Simulation summary

standard-density a-SiO₂ network prepared by the bond-switch technique, one Ar atom, at one cell's bottleneck, in a ring of 12 Si and 12 O atoms, centred 2.53 Å from the nearest atom of the undisturbed glass, closest contact Ar to O 2.74 Å
functional: rev-vdW-DF2 on r2SCAN+rVV10 geometries
remark: the same calculation in r2SCAN+rVV10 missed its lab check on average over such films; the glass is a bond-switching model
E_a for permeation (highest transition state on the easiest route through the glass vs. the free gas): 0.47 eV
migration barrier from the lowest-energy site to the highest saddle point on the most favorable path through the glass: 0.70 eV

non-crystalline SiCN hydrogenated to 39 at.% H (cell formula Si₃₆N₂₂C₂₈H₅₄), one Xe atom
functional: r2SCAN+rVV10
remark: not checked against measurements; the glass is a bond-switching model
gas permeation barrier, taken as the maximum insertion energy along the easiest path through the glass with respect to the free gas (median of 5 supercells): 1.46 eV
zero-point-corrected permeation barrier (maximum along the most favorable pathway through the glass, referenced to the isolated gas-phase species, median of 5 simulation cells): 1.48 eV
median diffusion activation energy E_D (5 cells, maximum along the most favourable pathway through the glass, measured from the most stable site): 1.50 eV
activation energy for diffusion with ZPE correction (peak of the most favourable route through the glass, measured from the lowest-energy site, median across 5 cells): 1.50 eV

OSG network (SiCOH) of composition Si₂₂C₂₂O₃₃H₆₆ with as many CH3 groups as silicon atoms, one H2O molecule, at one cell's bottleneck, centred 1.62 Å from the nearest atom of the undisturbed glass, closest contact H to O 1.94 Å
functional: PBE0-D3(BJ) on r2SCAN+rVV10 geometries
remark: not checked against measurements; the glass is a bond-switching model
E_a for permeation (highest transition state on the easiest route through the glass vs. the free gas): -0.11 eV
migration barrier from the lowest-energy site to the highest saddle point on the most favorable path through the glass: 0.39 eV

silicon oxycarbide (amorphous, 9 at% C, 0 at% H, model formula Si₄₂C₁₀O₆₄), one Xe atom, at one cell's bottleneck, in a ring of 12 Si, 1 C and 11 O atoms, centred 2.75 Å from the nearest atom of the undisturbed glass, closest contact Xe to O 2.95 Å
functional: r2SCAN on r2SCAN+rVV10 geometries
remark: not checked against measurements; the glass is a bond-switching model; the top is approximate, as no saddle converged
E_a for permeation (highest transition state on the easiest route through the glass vs. the free gas): 0.65 eV
migration barrier from the lowest-energy site to the highest saddle point on the most favorable path through the glass: 0.72 eV

a-Si₂N₂O, one Ar atom, at one cell's bottleneck, in a ring of 5 Si, 4 N and 1 O atoms, centred 1.82 Å from the nearest atom of the undisturbed glass, closest contact Ar to O 2.37 Å
functional: r2SCAN on r2SCAN+rVV10 geometries
remark: not checked against measurements; a learned potential made the glass
E_a for permeation (highest transition state on the easiest route through the glass vs. the free gas): 5.84 eV
migration barrier from the lowest-energy site to the highest saddle point on the most favorable path through the glass: 5.44 eV

non-crystalline SiCN hydrogenated to 21 at.% H (cell formula Si₄₆N₃₂C₂₆H₂₈), one HF molecule, at one cell's bottleneck, in a ring of 9 Si, 4 C and 5 N atoms, centred 1.35 Å from the nearest atom of the undisturbed glass, closest contact H to H 1.80 Å
functional: rev-vdW-DF2 on r2SCAN+rVV10 geometries
remark: not checked against measurements; the glass is a bond-switching model; for the intact gas, which may also react with the glass
E_a for permeation (highest transition state on the easiest route through the glass vs. the free gas): 1.02 eV
migration barrier from the lowest-energy site to the highest saddle point on the most favorable path through the glass: 1.74 eV

Si₂₇C₁₈O₄₅H₅₄ supercell representing low-k OSG (SiCOH) with 2 terminal methyls per 3 Si, one Ne atom, at one cell's bottleneck, centred 1.65 Å from the nearest atom of the undisturbed glass, closest contact Ne to H 2.28 Å
functional: rev-vdW-DF2 on r2SCAN+rVV10 geometries
remark: not checked against measurements; the glass is a bond-switching model; the top is approximate, as no saddle converged
E_a for permeation (highest transition state on the easiest route through the glass vs. the free gas): 0.11 eV
migration barrier from the lowest-energy site to the highest saddle point on the most favorable path through the glass: 0.22 eV

a-C:H with 36 at.% H (modeled as C₉₆H₅₄), one CH4 molecule, at one cell's bottleneck, in a ring of 28 C atoms, centred 1.35 Å from the nearest atom of the undisturbed glass, closest contact H to H 1.75 Å
functional: r2SCAN on r2SCAN+rVV10 geometries
remark: not checked against measurements; the glass is a bond-switching model
E_a for permeation (highest transition state on the easiest route through the glass vs. the free gas): 2.74 eV
migration barrier from the lowest-energy site to the highest saddle point on the most favorable path through the glass: 2.05 eV